With r²SCAN+rVV10, we obtain for Si(OH)(OtBu)3 adsorbed on hydroxylated α-Al2O3(0001), with 15.3 bridging OH per nm² (molecular adsorption, coverage 0.73 nm⁻²) (remark: not checked against measurements) an E_slab+ads − E_slab − E_ads,free of -1.54 eV. Calculations on the etch step (*O)3SiF + HCOOH(g) → (*O)2SiF(OCHO) + *OH (HCOOH breaking the Si-O back bond) on single-silanol-terminated (101) surface of α-cristobalite SiO2 with a hydroxyl density of 4.9 nm⁻² (cell area 1.63 nm²) with r²SCAN+rVV10 (remark: charges from the smooth valence density) yield a net Bader charge on the atoms originating from the gas, with the products adsorbed of -0.15 e. With r²SCAN+rVV10, we obtain for the reaction NH2* + H* → NH3(g) (recombinative desorption) at two neighbouring top atoms (Al-NH2 and Al-H) on otherwise H-covered AlN(0001) (H on three top atoms in four, 1.00 nm² cell) (remark: the surface rearranged as it relaxed) a zero-point correction to the activation barrier of -0.10 eV and a zero-point correction to the reaction energy (to the separated products) of -0.04 eV. Calculations on gaseous BCl2(OiPr) (name: dichloro(isopropoxy)borane) with ωB97M-V//ωB97X-D3(BJ) (remark: not checked against measurements) yield a vertical ionization potential of 11.15 eV and a first adiabatic ionization energy of 10.37 eV. With r²SCAN+rVV10, we obtain for Si-doped wurtzite Al0.75Sc0.25N with Si on 6.25% of cation sites and charge-compensating vacancies on 2.08% of cation sites (fully relaxed, single Al32Sc12Si3N48 SQS, single domain) a frozen-ion piezoelectric stress coefficient e33 of -0.50 C/m², an e33^int of 2.73 C/m² and a frozen-ion elastic constant C33 of 399 GPa. Calculations on intact adsorbed EtI on (2×2)-O/Ru(0001) (0.25 ML, hcp hollow) (surface concentration Γ = 0.99 nm⁻²) with r²SCAN on r²SCAN+rVV10 geometries yield a Φ_(surface+adsorbate) of 4.24 eV. Calculations on the product complex of the gas-phase abstraction NbF5 + SiCl3 → NbF4 + SiCl3F (doublet) with PW6B95-D3(BJ)//ωB97X-D3(BJ) (remark: not checked against measurements) yield an enthalpy relative to the separated reactants at 298 K of -148.0 kJ mol⁻¹. Calculations on ZrMoP (P-62m, No. 189) (r2SCAN-optimized geometry) with DFT-PBEsol yield a ballistic-limit conductance per cross-sectional area, current crossing the (0001) plane of 0.344 ×10¹⁵ S/m², a ballistic-limit conductance per cross-sectional area, current crossing the (10-10) plane of 0.212 ×10¹⁵ S/m², a ballistic-limit conductance per cross-sectional area, current crossing the (11-20) plane of 0.215 ×10¹⁵ S/m² and a ballistic-limit conductance per cross-sectional area, current crossing the (10-11) plane of 0.322 ×10¹⁵ S/m². With optB88-vdW//rev-vdW-DF2, we obtain for the reaction SiN(CH3)2* → N(CH3)2* + Si* on Ru/Si-terminated CsCl-type RuSi(110) (remark: the same calculation in rev-vdW-DF2 missed its lab check) an intrinsic activation energy of the surface step, from the adsorbed reactant of 1.10 eV. Calculations on the gas-phase dissociation BH2(NMe3) → BH(NMe3) + H with r²SCAN-D4//ωB97X-D3(BJ) (remark: not checked against measurements; a ground state's spin is unsure) yield a ΔE_diss(0 K) of 4.40 eV. Calculations on the surface reaction RuF* + H* → Ru* + HF* on the Al-terminated RuAl(100) surface with harmonic transition-state theory on rev-vdW-DF2 (remark: this method missed its lab check on barriers; an earlier saddle may be higher) yield a common logarithm of the rate constant of the forward reaction in s⁻¹ per site, at 200 °C and unit coverages of -0.9, a common logarithm of the rate constant of the forward reaction in s⁻¹ per site, at 300 °C and unit coverages of 1.5, a common logarithm of the rate constant of the forward reaction in s⁻¹ per site, at 400 °C and unit coverages of 3.1 and a log10 of the reverse reaction rate per site in s⁻¹ at unit coverages and 300 °C of 11.1. Calculations on the reaction HfCl4 → HfCl3* + Cl* (with further changes of bonds) on clean NiSi(010) (Pnma setting, b the shortest axis) (surface cell area 1.13 nm²) with rev-vdW-DF2//r²SCAN+rVV10 (remark: r2SCAN+rVV10 missed its lab check on barriers; includes a rearrangement of the surface; the slab has a lower form) yield an activation barrier from the adsorbed state of 0.38 eV.